{"compound": "hexagonal carbon(0001)/cubic indium antimonide (110)", "method": "r2SCAN+rVV10", "remark": "this method failed a lab check: work of separation", "interface separation energy [J/m^2]": 0.212}
{"compound": "tetragonal dicobalt boride (211)/cubic LuMg(100)", "method": "r2SCAN+rVV10", "interface separation energy [J/m^2]": 3.93, "minimum atom–atom distance between film and substrate [angstrom]": 2.52, "contact potential difference Φ(film) − Φ(substrate) [eV]": 1.71}
{"compound": "hexagonal AuSn(10-10)/tetragonal gold(I) iodide (001)", "method": "r2SCAN+rVV10", "remark": "this method failed a lab check: work of separation", "interface separation energy [J/m^2]": 0.334}
{"compound": "rhombohedral Bi2Te2Se(0001)/cubic silicon(111) interface, coincidence cell 3", "method": "r2SCAN+rVV10 with HSE06 band edges", "VBO (film relative to the substrate) [eV]": -0.356, "CBO (film relative to the substrate) [eV]": -1.18}
{"compound": "I41/amd Sn(100) on Fm-3m LuS(100)", "method": "r2SCAN+rVV10", "interface separation energy [J/m^2]": 1.39, "minimum atom–atom distance between film and substrate [angstrom]": 3.01, "contact potential difference Φ(film) − Φ(substrate) [eV]": 1.59}
{"compound": "cubic sodium(100)/monoclinic lutetium pyrosilicate (110)", "method": "r2SCAN+rVV10", "remark": "this method failed a lab check: work of separation", "interface separation energy [J/m^2]": 0.493}
{"compound": "monoclinic magnesium metavanadate (001)/tetragonal tin dioxide (110) interface, coincidence cell 2", "method": "r2SCAN+rVV10 with HSE06 band edges", "VBO (film relative to the substrate) [eV]": 0.322, "CBO (film relative to the substrate) [eV]": 1.45}
{"compound": "cubic barium selenide (100)/tetragonal copper gallium diselenide (110) interface", "method": "r2SCAN+rVV10 with HSE06 band edges", "VBO (film relative to the substrate) [eV]": -0.867, "CBO (film relative to the substrate) [eV]": 0.437}
{"compound": "Pa3Al", "space_group": "Pm-3m", "method": "r²SCAN", "remark": "the crystal is unstable", "energy liberated by reaction with solid Al [eV per Al atom]": 0.52}
{"compound": "P42/mbc PdSe(001) on P63/mmc WSe2(0001)", "method": "r2SCAN+rVV10", "interface separation energy [J/m^2]": 0.515, "minimum atom–atom distance between film and substrate [angstrom]": 2.52, "dipole potential step across the interface [eV]": 0.694}
{"compound": "Sc3AlO6", "space_group": "R-3", "method": "r²SCAN", "ΔE_f [eV/atom]": -3.7}
{"compound": "tetragonal ruthenium dioxide (110)/tetragonal Sr3Ti2O7(001) contact", "method": "r2SCAN+rVV10 with HSE06 band edges", "remark": "this method failed a lab check: a barrier's change between two metals on one substrate", "Schottky barrier Φ_n [eV]": 2.12, "Schottky barrier Φ_p [eV]": 1.33}
{"compound": "junction between Pb0.5Sr0.5HfO3 and KNb0.25Ta0.75O3, strained to NdScO3 (001)", "method": "a dielectric-dependent hybrid with spin–orbit coupling", "remark": "this method failed a lab check: barrier for electrons", "CBO (second layer relative to the first layer) [eV]": -1.67}
{"compound": "cubic MgRh2O4(111)/hexagonal ScAl3C3(0001) interface", "method": "r2SCAN+rVV10 with HSE06 band edges", "VBO (film relative to the substrate) [eV]": -2.24, "CBO (film relative to the substrate) [eV]": 0.149}
{"compound": "cubic Cu15Si4(100)/cubic tantalum nitride (100), coincidence cell 2", "method": "r2SCAN+rVV10", "interface separation energy [J/m^2]": 2.13, "minimum atom–atom distance between film and substrate [angstrom]": 1.97, "contact potential difference Φ(film) − Φ(substrate) [eV]": 1.60}
{"compound": "Ta3In", "space_group": "P4/mmm", "method": "r2SCAN+rVV10", "mass density [g cm⁻³]": 14.75, "energy relative to competing phases [meV/atom]": -1, "energy of cohesion [eV/atom]": 6.93, "electronic density of states at the Fermi level N(E_F) [per eV per atom]": 0.48}
{"compound": "Au(111) on TeO2(100) (paratellurite structure)", "method": "r2SCAN+rVV10 with HSE06 band edges", "Schottky barrier Φ_n [eV]": 2.42}
{"compound": "orthorhombic bismuth indate (100)/cubic gallium arsenide (110)", "method": "r2SCAN+rVV10", "interface separation energy [J/m^2]": 1.25, "minimum atom–atom distance between film and substrate [angstrom]": 1.89, "dipole potential step across the interface [eV]": -0.336}
{"compound": "junction between Ga0.5625Al0.4375As and Ge0.875Si0.125, strained to GaAs (110)", "method": "HSE06 with spin–orbit coupling", "remark": "this method failed a lab check: barrier for electrons", "CBO (second layer relative to the first layer) [eV]": -0.361}
{"compound": "tungsten(110) [Im-3m]/tetragonal silver gallium telluride (110) contact", "method": "r2SCAN+rVV10 with HSE06 band edges", "remark": "this method failed a lab check: a barrier's change between two metals on one substrate", "Schottky barrier Φ_n [eV]": 0.0750, "Schottky barrier Φ_p [eV]": 0.984}
{"compound": "cubic ScPt3(110)/orthorhombic Bi2GeO5(110)", "method": "r2SCAN+rVV10", "remark": "this method failed a lab check: work of separation", "interface separation energy [J/m^2]": 2.44}
{"compound": "cubic iridium(110)/cubic TiTc(110)", "method": "r2SCAN+rVV10", "interface separation energy [J/m^2]": 5.63, "minimum atom–atom distance between film and substrate [angstrom]": 2.48, "contact potential difference Φ(film) − Φ(substrate) [eV]": 0.539}
{"compound": "Fm-3m LaS(100) on Fm-3m Ag(100)", "method": "r2SCAN+rVV10", "interface separation energy [J/m^2]": 1.31, "minimum atom–atom distance between film and substrate [angstrom]": 3.41, "contact potential difference Φ(film) − Φ(substrate) [eV]": -2.25}
{"compound": "trigonal hafnium disulfide (0001)/rhombohedral boron suboxide (0001) interface", "method": "r2SCAN+rVV10 with HSE06 band edges", "VBO (film relative to the substrate) [eV]": 1.79, "CBO (film relative to the substrate) [eV]": 0.831}
{"compound": "hexagonal Hf3Al3C5(0001)/orthorhombic hafnium digermanide (010)", "method": "r2SCAN+rVV10", "interface separation energy [J/m^2]": 2.80, "minimum atom–atom distance between film and substrate [angstrom]": 2.50, "contact potential difference Φ(film) − Φ(substrate) [eV]": -1.85}
{"compound": "tetragonal CuMnAs(110)/trigonal magnesium chloride (0001), coincidence cell 2", "method": "r2SCAN+rVV10", "minimum atom–atom distance between film and substrate [angstrom]": 2.74, "dipole potential step across the interface [eV]": 0.752}
{"compound": "cubic ceria(111)/rhombohedral yttrium oxyfluoride (0001) interface", "method": "r2SCAN+rVV10 with HSE06 band edges", "VBO (film relative to the substrate) [eV]": -0.365, "CBO (film relative to the substrate) [eV]": -3.55}
{"compound": "P42/mnm TiO2(100) on Fm-3m ScN(100)", "method": "r2SCAN+rVV10", "interface separation energy [J/m^2]": 0.540, "minimum atom–atom distance between film and substrate [angstrom]": 2.32, "dipole potential step across the interface [eV]": 1.12}
{"compound": "junction between AlSb0.9375As0.0625 and Al0.25In0.75As, strained to AlSb (110)", "method": "HSE06 with spin–orbit coupling", "CBO (second layer relative to the first layer) [eV]": -1.34, "VBO (first layer relative to the second layer) [eV]": 0.193, "calculated band gap of the first layer [eV]": 1.52, "calculated band gap of the second layer [eV]": 0.377}
{"compound": "chromium(110) coating on TiAl-terminated Ti3AlN(001) (antiperovskite type)", "method": "r2SCAN+rVV10", "work of interfacial separation per unit area [J/m^2]": 3.53, "work of adhesion W_ad (at most 2γ_metal) [J/m^2]": 3.53, "wetting angle [deg]": 82.8, "film–substrate separation [angstrom]": 2.27}
{"compound": "cubic zirconium nitride (100)/orthorhombic AgCd2GaS4(100) contact", "method": "r2SCAN+rVV10 with HSE06 band edges", "remark": "this method failed a lab check: a barrier's change between two metals on one substrate", "Schottky barrier Φ_n [eV]": 0.104, "Schottky barrier Φ_p [eV]": 2.12}
{"compound": "β-strontium orthosilicate", "space_group": "P21/c", "experimental value": "formation enthalpy -2329 kJ/mol (monoclinic)", "method": "r²SCAN", "ΔE_f [eV/atom]": -3.3}